DFT results

According to DFT-PBEsol, rhombohedral LiInTe₂ (#166) (remark: doubtful) has an average DOS within approximately ±0.4 eV of the Fermi level of 0.251 states/eV per atom.